crystal; space group; method; long-wavelength index of refraction; ε∞; refractive index at 589 nm; long-wavelength refractive-index anisotropy; Δn(589 nm); V-number
C26H22N4O4; P-1, triclinic; r2SCAN+rVV10 shifted to the HSE06 gap; 1.87; 3.49; 1.98; 0.465; 0.644; 7.3